First-principles data

1. BaCuCoAs$_{2}$ (F222): SevenNet-l3i5 (machine-learned potential) formation energy -0.5 eV/atom
2. Sc$_{3}$Y$_{2}$AlN$_{6}$ (P3m1): AM05 (remark: doubtful: it includes the strain energy of another functional's geometry) formation energy -1.8 eV/atom
3. Lu$_{2}$In$_{2}$AlGaN$_{6}$ (Pm): PW91 (remark: doubtful: it includes the strain energy of another functional's geometry) formation energy -0.7 eV/atom
4. TaNb$_{3}$VN$_{5}$ (Cm): PET-OMat-S (machine-learned potential) formation energy -1.2 eV/atom
5. Ga5AlN6 (R3): MACE-MPA-0+D3(BJ) (machine-learned potential) formation energy -0.8 eV/atom
6. CsKMnF4 (I4mm): PBEsol formation energy -2.5 eV/atom
7. Hf2Te3Se, sheet: PET-OMAD-S (machine-learned potential) formation energy -0.9 eV/atom
8. In$_{2}$Ga$_{3}$B$_{3}$N$_{8}$ (Pm): PET-OMAD-S (machine-learned potential) formation energy -0.3 eV/atom
9. Li$_{7}$TiO$_{6}$ (R3): SevenNet-0 (machine-learned potential) formation energy -2.1 eV/atom
10. Bi6Se2Te7 (C2/m): LDA (remark: doubtful: it includes the strain energy of another functional's geometry) formation energy -0.2 eV/atom
11. MnSbO2F2 (C2/c): PBE+U formation energy -2.3 eV/atom
12. Ga6N5As (Cm): r2SCAN formation energy -0.4 eV/atom